Formula & Space group & Theory & Result \\
\hline
FeNi2Cu & R3m & DFT (PBEsol) & Drude plasma frequency for light polarized along c 4.778 eV; orientation-averaged ρλ product 7.029 10⁻¹⁶ Ω m²; in-plane ρλ product 5.920 10⁻¹⁶ Ω m²; out-of-plane (c-axis) ρλ product 11.24 10⁻¹⁶ Ω m² \\
La2ScIn9 & P-3m1, #164 & SevenNet-l3i5 (machine-learned potential) & elastic constant C44 12.12 GPa \\
ZrTa6C7 & R-3m, #166 & DFT (PBEsol) & atomic volume 11.2 Å³/atom \\
SiSn & P6_3/mmc, #194 & DFT (PBEsol) & heat of formation 0.32 eV per atom \\